First-principles data

According to PBE, Ga3P2As (No. 9) has an energy relative to the ordered Imm2 structure of -0.411 meV per atom.